Simulation summary

Formula, Case, Functional, Remark, Final-state contribution to the Zn 2p3/2 core-level shift relative to the substrate peak [eV]
"hydroxylated wurtzite ZnO(0001), with 5.6 bridging OH per nm²", "surface Zn atom (bonded to 4 O; 1.2 Å below the adsorbate-free surface's top heavy atom; one of 2 alike) beside the adsorbed product of the step O-H* + O-InMe2* → (O)2InMe* + CH4 (earlier: InMe3 binds at O-H and loses Me as CH4), coverage 0.92 per nm²", r²SCAN ΔSCF on r²SCAN+rVV10 geometries, "its lab check passed, but had no case like this; the slab has an unscreened polarization field; the product may have lower forms", 0.13